Computed values

crystal  system  functional  remark  average bond length around V [angstrom]  min. NN distance of V [angstrom]  longest V nearest-neighbor bond length [angstrom]  shift of V away from its nominal lattice site [angstrom]  net magnetic moment per dopant [μB]  average nearest-neighbor distance of the replaced atom in the undoped crystal [angstrom]
ZnO:V (P6₃mc) with [V] = 5.9×10²⁰ cm⁻³ (1.39% of Zn sites)  periodic array of neutral dopants, at the undoped r2SCAN lattice, site symmetry 3m  r2SCAN meta-GGA  not checked against measurements  1.916  1.912  1.930  0.04  2.03  1.973